Task: estimate the Tersoff (force field) result for ordered Si₀.₁₂₅Ge₀.₈₇₅ (space group No. 146).
Answer: maximum zone-centre phonon frequency ω_max of the modelled cell 415.0 1/cm and ΔH_mix from the Ia-3 end members Si and Ge 3.709 meV/atom

Task: estimate the PET-OMat-S (machine-learned potential) result for Cs2Na3LiP2 (space group Pm).
Answer: maximum zone-centre phonon frequency ω_max of the modelled cell 295.3 1/cm

Q: What does PET-OMat-S (machine-learned potential) give for CrHfAs2 (space group P-3m1) (-2% biaxial strain in the (0001) plane)?
A: The maximum zone-centre phonon frequency ω_max of the modelled cell is 238.3 1/cm, the strain energy is 6.166 meV/atom and the avg. in-plane stress (+ = tension) is -2.344 GPa.

Task: estimate the r2SCAN result for Ga3AlSb4 (space group Amm2).
Answer: maximum zone-centre phonon frequency ω_max of the modelled cell 324.3 1/cm

Q: What does PET-MAD-S 1.6 (machine-learned potential) give for TaNb₂WO₆ (space group No. 146)?
A: The maximum zone-centre phonon frequency ω_max of the modelled cell is 586.7 1/cm.

Task: estimate the PET-OMat-S (machine-learned potential) result for SiGe3O8 (space group P1).
Answer: maximum zone-centre phonon frequency ω_max of the modelled cell 1018 1/cm and excess enthalpy over a mechanical mixture of Ama2 GeO₂ and Ama2 SiO₂ 8.053 meV/atom

Task: estimate the HSE06 result for Rb₃Sc₂AlSb₃H₃ (space group No. 146).
Answer: maximum zone-centre phonon frequency ω_max of the modelled cell 1602 1/cm and excess enthalpy over a mechanical mixture of P3m1 RbScSbH and P3m1 RbAlSbH 16.80 meV/atom

Q: What does PBEsol give for In2SbGaAlAs5 (space group Cm)?
A: The maximum zone-centre phonon frequency ω_max of the modelled cell is 341.6 1/cm.

Q: What does HSE06 give for Sr₂Hf₂ZrO₈ (space group No. 12)?
A: The maximum zone-centre phonon frequency ω_max of the modelled cell is 659.9 1/cm and the excess enthalpy over a mechanical mixture of C2/m Sr₂Hf₃O₈ and C2/m Sr₂Zr₃O₈ is 2.139 meV/atom.

Task: estimate the PBEsol result for Cu₂CoCrO₄ (space group No. 12) (-1.2% biaxial strain in the (001) plane).
Answer: maximum zone-centre phonon frequency ω_max of the modelled cell 717.1 1/cm, maximum local spin moment 2.303 μ_B, strain energy 2.258 meV/atom and avg. in-plane stress (+ = tension) -3.054 GPa

Q: What does r2SCAN give for stannite CZGeS?
A: The maximum zone-centre phonon frequency ω_max of the modelled cell is 372.3 1/cm.

Q: What does rVV10 give for AsSBr (space group P21/m)?
A: The maximum zone-centre phonon frequency ω_max of the modelled cell is 309.7 1/cm.

Task: estimate the r2SCAN result for LiClF₄ (space group No. 82).
Answer: maximum zone-centre phonon frequency ω_max of the modelled cell 602.3 1/cm

Q: What does r2SCAN+D3(BJ) give for InAlTeS2 (space group Cm)?
A: The maximum zone-centre phonon frequency ω_max of the modelled cell is 471.6 1/cm.

Q: What does r2SCAN give for Ca₄Cd₄SiGe₃ (space group No. 107)?
A: The maximum zone-centre phonon frequency ω_max of the modelled cell is 232.7 1/cm and the excess enthalpy over a mechanical mixture of P4/nmm CaCdGe and P4/nmm CaCdSi is 0.097 meV/atom.

Task: estimate the SevenNet-0 (machine-learned potential) result for hcp Ag (space group P63/mmc).
Answer: maximum zone-centre phonon frequency ω_max of the modelled cell 154.9 1/cm

Task: estimate the EAM (force field) result for PdPtAg₂ (space group No. 22).
Answer: maximum zone-centre phonon frequency ω_max of the modelled cell 208.5 1/cm and excess enthalpy over a mechanical mixture of I41/amd PdAg and I41/amd PtAg 34.66 meV/atom

Q: What does r2SCAN give for MgCd₂STe₂ (space group No. 5)?
A: The maximum zone-centre phonon frequency ω_max of the modelled cell is 295.6 1/cm.

Q: What does HSE06+D3(BJ) give for ScInO₂ClBr (space group No. 25)?
A: The maximum zone-centre phonon frequency ω_max of the modelled cell is 638.6 1/cm and the excess enthalpy over a mechanical mixture of Pmm2 Sc₂O₂ClBr and Pmm2 In₂O₂ClBr is 35.67 meV/atom.

Task: estimate the r2SCAN result for KF₂ (space group No. 139).
Answer: maximum zone-centre phonon frequency ω_max of the modelled cell 432.8 1/cm

Task: estimate the HSE06 result for CuAgCdSiS₂Te₂ (space group No. 5).
Answer: maximum zone-centre phonon frequency ω_max of the modelled cell 465.8 1/cm and excess enthalpy over a mechanical mixture of Fmm2 Cu₂CdSiS₂Te₂ and Fmm2 Ag₂CdSiS₂Te₂ 1.013 meV/atom

Task: estimate the r2SCAN result for B2 RuHf.
Answer: maximum zone-centre phonon frequency ω_max of the modelled cell 210.0 1/cm, polycrystalline Poisson's ratio ν (Hill average) 0.279, polycrystalline longitudinal elastic wave velocity vl 5.083 km/s, S-wave velocity of the polycrystalline material 2.814 km/s and ΘD (elastic) 364.5 K

Task: estimate the PBEsol result for ZnWO₄ (zinc tungsten oxide) (space group No. 88).
Answer: maximum zone-centre phonon frequency ω_max of the modelled cell 872.1 1/cm

Q: What does PBEsol give for Ag₂CdSnS₄ (space group No. 121)?
A: The maximum zone-centre phonon frequency ω_max of the modelled cell is 328.4 1/cm.

Q: What does PBEsol give for NaCN (sodium cyanide) (space group No. 9)?
A: The maximum zone-centre phonon frequency ω_max of the modelled cell is 2139 1/cm.

Task: estimate the r2SCAN+D3(BJ) result for SbS₂ (space group No. 4).
Answer: maximum zone-centre phonon frequency ω_max of the modelled cell 496.3 1/cm

Task: estimate the r2SCAN+D3(BJ) result for FrKBrCl (space group P2/m).
Answer: maximum zone-centre phonon frequency ω_max of the modelled cell 142.4 1/cm

Q: What does GFN1-xTB (tight binding) give for AlGa2PAs2 (space group I-4m2)?
A: The maximum zone-centre phonon frequency ω_max of the modelled cell is 352.2 1/cm.

Task: estimate the r2SCAN+rVV10 result for SrO (strontium monoxide) (space group No. 129).
Answer: maximum zone-centre phonon frequency ω_max of the modelled cell 428.4 1/cm

Task: estimate the r2SCAN result for Si₆CSn₂Ge₃ (space group No. 5).
Answer: maximum zone-centre phonon frequency ω_max of the modelled cell 645.9 1/cm and excess enthalpy over a mechanical mixture of C2 Si₆CGe₅ and C2 Si₆CSn₅ 17.95 meV/atom

Task: estimate the r2SCAN result for Na₃Sr₃Zn₃BiAs₂ (space group No. 44).
Answer: maximum zone-centre phonon frequency ω_max of the modelled cell 187.7 1/cm and excess enthalpy over a mechanical mixture of F-43m NaSrZnBi and F-43m NaSrZnAs -6.804 meV/atom

Task: estimate the PBEsol result for InTe (indium(II) telluride) (space group No. 71).
Answer: maximum zone-centre phonon frequency ω_max of the modelled cell 161.2 1/cm